Computed values

formula & symmetry & functional & permittivity at 633 nm (ε1) & permittivity at 633 nm (ε2) \\
\hline
AsBa$_2$InPt$_6$ & R$\bar{3}$m, no. 166 & r²SCAN & 1.9 & 17 \\